Computed values

We ran LDA on Na-site Mg (Mg_Na) in rhombohedral NaAgF₆ [R3̄] (1-in-4 replacement) and found that its net spin magnetisation per cell is 1 Bohr magnetons and its largest local spin magnetic moment μ_spin is 0.122 Bohr magnetons.

When a neutral missing P atom (v_P) (site 1 of 4) in trigonal Al₃NP₂ [P3m1] (cell size N_atoms = 48) is calculated with HSE06 (remark: doubtful), the net spin magnetisation per cell is 1 Bohr magnetons.

We ran optB88-vdW on Pd-site Au (Au_Pd) (6-fold site) in orthorhombic MgPd₃O₆ [Cmmm] (1-in-12 replacement) (remark: doubtful: the moment doesn't fit the electron count, so bands are partly filled on this k-mesh) and found that its net spin magnetisation per cell is 0.870 Bohr magnetons and its largest local spin magnetic moment μ_spin is 0.226 Bohr magnetons.

When a neutral missing Mn atom (v_Mn) in tetragonal YbMnSb₂ [P4/nmm] (cell size N_atoms = 32) is calculated with r²SCAN (remark: doubtful: the moment doesn't fit the electron count, so bands are partly filled on this k-mesh), the net spin magnetisation per cell is 2.762 Bohr magnetons and the largest local spin magnetic moment μ_spin is 4.072 Bohr magnetons.